Calculated properties

At the r2SCAN level, Al<sub>2</sub>Zn<sub>3</sub>Au<sub>8</sub> (Cmmm) shows a permittivity at 633 nm (ε1) of -20 and a permittivity at 633 nm (ε2) of 15.
At the r²SCAN shifted to the HSE06 gap + SOC level, Na<sub>4</sub>PoSe (P4/mmm) shows a calculated onset above band gap of 0.18 eV, an onset of direct absorption at 10 per μm of 3.25 eV, a direct absorption at 589 nm of 3.1 per μm and an efficiency of an ideal solar cell 0.5 μm thick by direct absorption of 25.2 %.
At the r²SCAN+U shifted to the HSE06 gap level, SnMnNi<sub>2</sub>O<sub>6</sub> (R3) shows a refractive index at long wavelengths of 2.35, an electronic permittivity of 5.54, a refractive index at 589 nm of 2.54, a birefringence at long wavelengths of 0.001, a birefringence at 589 nm of 0.011 and an onset of direct absorption at 1 per μm of 2.60 eV.
According to r2SCAN, Ca3CuAg (P21/m) has a nearest neighbours (Cu–Cu) of 2.44 Å, a nearest neighbours (Ca–Cu) of 2.98 Å and a nearest neighbours (Ca–Ag) of 3.11 Å.
According to r2SCAN, AuAc<sub>2</sub>As<sub>2</sub>O (C2/m) has a field gradient Vzz (O) of 0.49 ×10²¹ V/m², a field gradient's asymmetry (O) of 0.51, a quadrupole coupling size (O) of 0.304 MHz and a highest NQR line (O) of 0.087 MHz.
According to r2SCAN, AlNb<sub>4</sub>C<sub>2</sub>S (P-6m2) has a calculated band gap of 0.00 eV.
At the r2SCAN level, SrLa2Ag2 (Cmcm) shows an absorption of a small sphere in water (400 to 700 nm) of 29 μm²/μm³ and an absorption of a small sphere in water (700 to 1350 nm) of 5.8 μm²/μm³.
According to r²SCAN+rVV10, Sc<sub>2</sub>LaTe<sub>4</sub> (Cmcm) has a bulk modulus of 56 GPa.
According to r²SCAN + SOC, tetragonal PTO (P4mm) has a r2SCAN gap with the coupling of 2.13 eV.
At the r2SCAN level, Li<sub>2</sub>KSbS<sub>4</sub> (I-42m) shows a mean Bader basin volume (K) of 20.4 Å³, a mean Bader basin volume (Li) of 4.2 Å³, a mean Bader basin volume (Sb) of 18.2 Å³ and a mean Bader basin volume (S) of 36.3 Å³.
According to r2SCAN, InRh<sub>2</sub>Pu<sub>2</sub> (P4/mbm) has a site moments (Pu) of 4.63 μB and a site moments (Rh) of -0.26 μB.
According to r2SCAN, ZnBaSi (Pmmm) has a colour CIELAB (L*) of 66, a colour CIELAB (a*) of 5, a colour CIELAB (b*) of -6 and a colour CIELAB (C*) of 8.
At the r²SCAN+rVV10 level, CeBr<sub>2</sub>F (R3m) shows a volume of 26.2 Å³/atom.
According to r2SCAN, Sr2Ir2InSn3 (Cm) has a permittivity at 633 nm (ε1) of -0.69 and a permittivity at 633 nm (ε2) of 13.
At the r2SCAN level, Pd<sub>4</sub>ZrHf<sub>2</sub>As<sub>4</sub> (Pm) shows an elastic constant (C46) of 0.5 GPa.
According to r2SCAN, CuIr<sub>2</sub>Sc<sub>4</sub> (R-3m) has an electrons per atom (filled shells, Sc 3d) of 1.8, a band centre from the Fermi level (filled shells, Sc 3d) of -2.28 eV, an electrons per atom (filled shells, Ir 5d) of 8.2, a band centre from the Fermi level (filled shells, Ir 5d) of -2.95 eV, an electrons per atom (filled shells, Cu 3d) of 9.7 and a band centre from the Fermi level (filled shells, Cu 3d) of -3.41 eV.
According to r²SCAN+rVV10, In<sub>3</sub>Y<sub>4</sub>Te<sub>8</sub> (C2/m) has an electrons per atom (filled shells, Te 5p) of 4.5 and a band centre from the Fermi level (filled shells, Te 5p) of -3.16 eV.
According to r2SCAN, Be<sub>2</sub>RaSi<sub>2</sub>O<sub>7</sub> (Pmn2<sub>1</sub>) has a field gradient Vzz (Ra) of -9.92 ×10²¹ V/m², a field gradient's asymmetry (Ra) of 0.11, a field gradient Vzz (Be) of -0.24 ×10²¹ V/m², a field gradient's asymmetry (Be) of 0.55, a quadrupole coupling size (Be) of 0.305 MHz and a highest NQR line (Be) of 0.160 MHz.
According to r²SCAN+U, LiCrVP<sub>4</sub>O<sub>14</sub> (P1) has a magnetisation of 0.18 T.
According to r2SCAN, Mo<sub>2</sub>PuLi<sub>2</sub>O<sub>10</sub> (P-1) has a mean electron mass of 23.00 m_e.
At the r²SCAN+U level, CuAl<sub>2</sub>P<sub>4</sub>O<sub>14</sub> (P2<sub>1</sub>/c) shows a volume of 11.9 Å³/atom.
At the r²SCAN+rVV10 level, Sn<sub>3</sub>CaCs<sub>4</sub>Cl<sub>12</sub> (Im-3m) shows a volume of 33.1 Å³/atom.
According to r2SCAN, Ga<sub>2</sub>Mn<sub>3</sub>MoC<sub>2</sub> (P3m1) has a volume of 11.8 Å³/atom.
According to r²SCAN+rVV10, C<sub>7</sub>H<sub>5</sub>NdO<sub>7</sub>S (P-1) has a nearest neighbours (H–O) of 0.97 Å, a nearest neighbours (H–C) of 1.08 Å, a nearest neighbours (C–O) of 1.25 Å, a nearest neighbours (C–C) of 1.38 Å, a nearest neighbours (O–S) of 1.45 Å and a nearest neighbours (Nd–O) of 2.40 Å.